Calculated properties

crystal, symmetry, case, expt., functional, remark, result
Cu2CdSnSe3Te, Cm, ε_biax = -1.5% in the (010) plane, -, BEEF-vdW, without LO-TO splitting, highest Γ-point phonon frequency 207 1/cm
Sr2AuO2Br, R-3m, on the lattice of Sr2AgO2Br, -, HSE06, -, calculated minimum direct energy gap 4.019 eV
Zn2LaInSi, I4mm, -, -, optB88-vdW, -, DOS within ~0.2 eV of E_F 0.360 states/eV per atom
tungsten diarsenide, C2/m, ε_biax = +1% in the (001) plane, -, CHGNet 0.3.0 (machine-learned potential), -, lowest q = 0 optical phonon frequency ν_opt (minus sign if imaginary) 67.20 1/cm
Sn4SiGe3, Cm, uniaxially strained by +0.5% along [001], -, PBEsol, -, lowest q = 0 optical phonon frequency ν_opt (minus sign if imaginary) 36.13 1/cm
MgScPtRh, F-43m, -, -, optPBE-vdW, -, formation energy per atom -1.0 eV per atom
GdLuCo2Si2, Imma, -, -, r2SCAN, -, Hill-averaged Poisson ratio 0.213; longitudinal sound velocity v_l (polycrystalline) 4.885 km/s; polycrystalline transverse sound velocity 2.949 km/s; elastic Debye temperature θ_D 378.3 K
Pb3CdSe3Te, R3m, -, -, MACE-MPA-0 (machine-learned potential), -, formation energy per atom -0.5 eV per atom
Y3PdNiCuAl3, P-6, -, -, WC, -, DOS within ~0.2 eV of E_F 0.751 states/eV per atom
HfCl2I2, P2/c, -, -, HSE06+D3, -, theoretical density 4.534 g/cm^3; average distance from each atom to its closest neighbor 2.552 Å; cell length a 6.678 Å; b lattice parameter 8.984 Å; unit-cell parameter c 6.235 Å; β angle of the conventional unit cell 99.85 deg
KLiNb2O6, R3, -, -, r2SCAN, doubtful: the cell and its end members may not have kept one structure, LiNbO3–KNbO3 mixing energy (R3c endmembers as reference) 57.15 meV atom⁻¹
MnSn, P213, -, -, r2SCAN, -, average volume per atom 19 Å³/atom
ScSbO4, Cmmm, -, -, MACE-MPA-0 (machine-learned potential), -, K_0 161 GPa
ZrRuCoSi2, I-4m2, -, -, HISS, -, average volume per atom 14 Å³/atom
BeCdHgZnS4, Pm, -, -, r2SCAN, -, formation energy per atom -0.8 eV per atom
Ga7AlN5As3, P3m1, ε_biax = -1.5% in the (0001) plane, -, HSEsol, -, calculated E_g 0.0 eV
NbIr3, Pm-3m, uniaxially strained by +2% along [110], -, PET-MAD-S 1.6 (machine-learned potential), -, lowest q = 0 optical phonon frequency ν_opt (minus sign if imaginary) 112.9 1/cm
PbHgBe2Te4, P3m1, -, -, r2SCAN, without LO-TO splitting, highest Γ-point phonon frequency 435 1/cm
Ge9C, R3m, -, -, SevenNet-l3i5 (machine-learned potential), -, formation energy per atom 0.3 eV per atom
B20 manganese monosilicide, P213, ε_biax = +2.25% in the (001) plane, "unstrained MnSi (B20, P213): saturation moment per atom = 0.2 μB (spontaneous moment per Mn; helimagnetic in zero field)", PBEsol, -, magnetic moment 0.5 μ_B/atom
ScZr2N, Cmmm, -, -, PBEsol, -, average volume per atom 18 Å³/atom
K2H2S, C2/c, -, -, LDA, -, average volume per atom 18 Å³/atom
InPS3Se, P1, -, -, PET-OMAD-S+D3(BJ) (machine-learned potential), -, lowest q = 0 optical phonon frequency ν_opt (minus sign if imaginary) 66.29 1/cm
SrPdCl6, R-3, -, -, PBEsol, -, K_0 26 GPa
lanthanum yttrium oxide, R-3, -, -, PBEsol, -, K_0 125 GPa
CaSb2S3O, Cm, -, -, WC, doubtful: it includes the strain energy of another functional's geometry, formation energy per atom -1.0 eV per atom
Mg2CdSnS4, R3m, -, -, r²SCAN+SOC, -, calculated minimum direct energy gap 1.969 eV
Cs4PI, R-3m, -, -, HSE06, -, average volume per atom 58 Å³/atom
Ga2Al2As3Sb, Amm2, -, -, PET-MAD-S 1.6 (machine-learned potential), -, average volume per atom 24 Å³/atom
InGaSSe, Cm, -, -, MACE-MPA-0+D3(BJ) (machine-learned potential), -, average volume per atom 24 Å³/atom
iodyl fluoride, Cc, ε_biax = +1% in the (010) plane, -, HSE06+D3(BJ), doubtful: it relaxed to a cell whose proportions differ from the given one's by over 8%, average volume per atom 16 Å³/atom
L12 Mn3Ge, Pm-3m, -, -, SCAN+rVV10, -, average volume per atom 13 Å³/atom